DFT results

InSH (Pm), +2% uniaxial strain along [001] by HSE06+D3 → volume per atom 23 A^3/atom
orthorhombic TiMoNi<sub>2</sub>Al<sub>4</sub> intermetallic (Pmm2) by r2SCAN-L → volume per atom 14 A^3/atom
L10 TiAl by HSE06 hybrid DFT → volume per atom 16 A^3/atom
trigonal LaRuSbO<sub>6</sub> (P312) by optPBE-vdW → volume per atom 14 A^3/atom